Computed values

RPBE on r2SCAN geometries predicts that a Mn atom occupying a Mo lattice site in cubic AlMo<sub>3</sub> (No. 223) has a μ(Mn) of 1.74 Bohr magnetons.
harmonic transition-state theory on optB88-vdW//rev-vdW-DF2 predicts that *CH<sub>3</sub>CH<sub>2</sub>OH → *CH<sub>2</sub>CH<sub>2</sub>OH + *H on PF<sub>3</sub>*-precovered Rh(111), 3.0 PF<sub>3</sub>* nm⁻² (1.01 nm² surface supercell) (remark: the same calculation in rev-vdW-DF2 missed its lab check on clean surfaces' barriers; any barrier to entering the layer is left out) has a log₁₀ of the reaction probability per gas-surface collision at 300 °C, without blocking by the layer of -1.8.
PBEsol on HSE06 geometries predicts that a Si atom occupying an Al lattice site adjacent to a La atom occupying an Al lattice site in alpha-alumina (No. 167) (charge 0, spin 1/2, about C1 symmetry, nucleus: O with 1 Si at 1.72 Å and 3 Al at 1.92 to 2.09 Å, 1.72 Å from the atom with the most spin) (remark: this charge is never the stable one) has an a<sub>iso</sub>(¹⁷O) of -69.0 MHz, a ¹⁷O anisotropic HFCC A<sub>aniso</sub> (A∥ = A<sub>iso</sub> + 2A_aniso) of -6.20 MHz and a Voronoi spin population of the atom of 0.041 electrons.
HSE06 on r2SCAN geometries predicts that a Zn atom (bonded to 4 O; 3.18 Å from the defect) at interstitial H (charge -1; as H on metal; nearest metals Zn at 1.7 Å, Ga at 1.8 Å, Zn at 2.2 Å, Zn at 3.0 Å and Zn at 3.1 Å) in amorphous Ga-Zn oxide (Ga:Zn = 1:5) (remark: such values missed their lab check; a learned potential made the glass; usually not the lowest form at this charge) has an electric quadrupole interaction constant C_Q(⁶⁷Zn) of 19.1 MHz.